Simulation summary

At the Boltzmann equation in r2SCAN, with Ca's mass set to 87.6 level, beta-calcium tetraborate (temperature: 300, mass of: Ca, mass: 87.6) shows a relative coherence contribution to the lattice thermal conductivity at 300 K (BTE, r2SCAN, one element's mass changed) of 5.88 %, a four-phonon scattering fraction for heat-carrying modes at 300 K from the Boltzmann transport equation with r2SCAN and an altered atomic mass for one element of 5.3 %, a phonon mean free path at 50% cumulative lattice thermal conductivity at 300 K (BTE, r2SCAN, one element's mass changed) of 7.9 nm, a BTE-calculated LTC along the a axis at 300 K using r2SCAN with one element assigned a different mass of 5.71 W/(m·K), a b-axis lattice thermal conductivity at 300 K (BTE, r2SCAN) with the atomic mass of one element changed of 9.17 W/(m·K) and a lattice thermal conductivity along the c axis at 300 K (BTE, r2SCAN, one element's mass modified) of 8.85 W/(m·K).

At the Boltzmann equation in r2SCAN, with Ba's mass set to 24 level, BaW2O6 [C2/m] (temperature: 300, mass of: Ba, mass: 24.0) shows a relative coherence contribution to the lattice thermal conductivity at 300 K (BTE, r2SCAN, one element's mass changed) of 3.39 %, a four-phonon scattering fraction for heat-carrying modes at 300 K from the Boltzmann transport equation with r2SCAN and an altered atomic mass for one element of 5.7 %, a phonon mean free path at 50% cumulative lattice thermal conductivity at 300 K (BTE, r2SCAN, one element's mass changed) of 26.9 nm, a BTE-calculated LTC along the a axis at 300 K using r2SCAN with one element assigned a different mass of 7.76 W/(m·K), a b-axis lattice thermal conductivity at 300 K (BTE, r2SCAN) with the atomic mass of one element changed of 7.16 W/(m·K) and a lattice thermal conductivity along the c axis at 300 K (BTE, r2SCAN, one element's mass modified) of 3.47 W/(m·K).

At the Boltzmann equation in r2SCAN+rVV10, with Zn's mass set to 112.4 level, AgZn2GaTe4 [Cm] (temperature: 300, grain: 20, mass of: Zn, mass: 112.4) shows a relative coherence contribution to the lattice thermal conductivity at 300 K (BTE, r2SCAN, one element's mass changed) of 4.00 %, a four-phonon scattering fraction for heat-carrying modes at 300 K from the Boltzmann transport equation with r2SCAN and an altered atomic mass for one element of 21.0 %, a phonon mean free path at 50% cumulative lattice thermal conductivity at 300 K (BTE, r2SCAN, one element's mass changed) of 27.8 nm, a BTE-calculated LTC along the a axis at 300 K using r2SCAN with one element assigned a different mass of 1.90 W/(m·K), a b-axis lattice thermal conductivity at 300 K (BTE, r2SCAN) with the atomic mass of one element changed of 2.59 W/(m·K) and a lattice thermal conductivity along the c axis at 300 K (BTE, r2SCAN, one element's mass modified) of 1.67 W/(m·K).

According to Boltzmann equation in r2SCAN, with Ca's mass set to 137.3, B1 calcium polonide (temperature: 300, grain: 50, mass of: Ca, mass: 137.3) has a relative coherence contribution to the lattice thermal conductivity at 300 K (BTE, r2SCAN, one element's mass changed) of 0.73 %, a four-phonon scattering fraction for heat-carrying modes at 300 K from the Boltzmann transport equation with r2SCAN and an altered atomic mass for one element of 18.2 %, a phonon mean free path at 50% cumulative lattice thermal conductivity at 300 K (BTE, r2SCAN, one element's mass changed) of 23.9 nm, a BTE-calculated LTC along the a axis at 300 K using r2SCAN with one element assigned a different mass of 6.25 W/(m·K), a b-axis lattice thermal conductivity at 300 K (BTE, r2SCAN) with the atomic mass of one element changed of 6.25 W/(m·K) and a lattice thermal conductivity along the c axis at 300 K (BTE, r2SCAN, one element's mass modified) of 6.25 W/(m·K).